crystal; symmetry; theory; remark; formation energy referenced to the I4/mmm phases of Cs₃H₂F and Na₃H₂F [meV per atom]
Na₃Cs₃H₄F₂; Amm2, orthorhombic; r2SCAN+D3(BJ)-ATM; doubtful: the cell and its end members may not have kept one structure; 146.1